Computed values

PBEsol run on SrPb4Se2S3 (Immm, no. 71) finished: harmonic mean of the directional hole effective masses = 0.165 m_0, Voigt–Reuss–Hill shear modulus = 28.86 GPa, Young's modulus (Voigt–Reuss–Hill average) = 73.80 GPa, maximum zone-centre vibrational frequency of the computational cell = 221.0 1/cm, alloy formation enthalpy from the Immm parent compounds SrPb4Se5 and SrPb4S5 = 15.64 meV atom⁻¹, Poisson's ratio ν_H in the Hill approximation = 0.279
r2SCAN run on Ga2STe2 (Cc) finished: harmonic mean of the directional hole effective masses = 0.462 m_0
r2SCAN run on MgCd2Zn5Se8 (P3m1) (remark: doubtful: two programs disagree under PBEsol) finished: harmonic mean of the directional hole effective masses = 0.446 m_0
r2SCAN+D3(BJ) run on Ba2SrW2O9 (R-3m, no. 166) (remark: doubtful) finished: harmonic mean of the directional hole effective masses = 1.653 m_0